Crystal  Space group  Method  Result
HfZrSi2O8  I-4m2  DFT-r2SCAN  number of electrons in occupied 2p states per O atom 5.0; O 2p-band center vs. VBM (occupied states) -2.58 eV
La-Ni-In compound La3Ni3In8  C2/m, #12  DFT-r2SCAN  maximum ρλ over the transport axes 44.9 ×10⁻¹⁶ Ω m²